DFT results

Formula, Space group, Method, Bulk modulus [GPa]
WNi2, Immm, SevenNet-l3i5 (machine-learned potential), 253